Crystal	Space group	Theory	Formation energy from the elements [eV per atom]
SnPbTe2	No. 166	PET-OMat-S (machine-learned potential)	-0.35